DFT results

With HSE03, we obtain for AlCd8 (I4/mmm, no. 139) a computed electronic band gap of 0.00 eV.
Calculations on SrHfNiAs2 (I-4m2) with SCAN+rVV10 yield a mean atomic volume of 21.1 Å³/atom.
Calculations on Mg2NiN2 (C2/m) (-1.5% biaxial strain in the (001) plane) with DFT-r2SCAN yield a density of states within about 0.2 eV of the Fermi energy of 0.140 states/eV per atom, a strain energy per atom of 4.432 meV atom⁻¹ and a half-trace of the in-plane stress tensor (compression negative) of -4.016 GPa.
Calculations on β-HfMo2O8 with DFT-r2SCAN (remark: without LO-TO splitting) yield a highest-frequency Γ mode without LO–TO splitting of 1026 cm^-1.